{"formula": "Ca2AgBiSe4", "sg": "P2/m, No. 10", "xc": "DFT-r2SCAN", "bulk modulus [GPa]": 56}
{"formula": "RaCrS2", "sg": "P4/nmm", "xc": "DFT (LDA)", "bulk modulus [GPa]": 61}
{"formula": "MnRhNiIn", "sg": "Pmmm, No. 47", "xc": "DFT-r2SCAN", "bulk modulus [GPa]": 157}
{"formula": "Ca2Zn2GeSn", "sg": "P-6m2, No. 187", "xc": "DFT-r2SCAN", "bulk modulus [GPa]": 51}
{"formula": "Au5NiP", "sg": "P4/mmm, No. 123", "xc": "PET-OMat-S (machine-learned potential)", "bulk modulus [GPa]": 119}
{"formula": "B6AlPSb6", "sg": "Imm2, No. 44", "xc": "SevenNet-0 (machine-learned potential)", "bulk modulus [GPa]": 106}
{"formula": "SrMg2Zn2", "sg": "I4/mmm, No. 139", "xc": "PET-OMat-S (machine-learned potential)", "bulk modulus [GPa]": 32}
{"formula": "Ti3HfC3", "sg": "Cmcm, No. 63", "xc": "DFT-r2SCAN", "bulk modulus [GPa]": 210}
{"formula": "massicot (PbO)", "xc": "optB88-vdW", "remark": "doubtful: it relaxed to a cell whose proportions differ from the given one's by over 8%", "bulk modulus [GPa]": 33, "lab value": "bulk modulus = 22.7 GPa (massicot, single crystal, isothermal, single-crystal XRD compression)"}
{"formula": "BiAlCl6", "sg": "R-3, No. 148", "xc": "DFT-PBEsol", "bulk modulus [GPa]": 28}
{"formula": "Co2MgSi", "sg": "Fm-3m, No. 225", "xc": "DFT-PBEsol", "bulk modulus [GPa]": 184}
{"formula": "LaRuGeSi", "sg": "P2_1/m, No. 11", "xc": "DFT-HSE06", "bulk modulus [GPa]": 123}
{"formula": "Pt5LiAg2", "sg": "I4/mmm, No. 139", "xc": "PET-MAD-S 1.6 (machine-learned potential)", "bulk modulus [GPa]": 157}
{"formula": "InAl4NSb4", "sg": "I-4, No. 82", "case": "pressurized to 1 GPa", "xc": "PET-OMat-S (machine-learned potential)", "bulk modulus [GPa]": 65}
{"formula": "WTi2Si2C5", "sg": "R3m, No. 160", "xc": "PET-OMAD-S (machine-learned potential)", "bulk modulus [GPa]": 193}
{"formula": "Ag6O2ClBr", "sg": "Cmmm", "xc": "DFT-r2SCAN", "remark": "doubtful", "bulk modulus [GPa]": 75}